DFT results

| compound | space group | system | theory | V/N [Å3/atom] |
|---|---|---|---|---|
| Ruddlesden-Popper strontium orthostannate | I4/mmm | external pressure of 6 GPa | PET-MAD-S 1.6 (machine-learned potential) | 14 |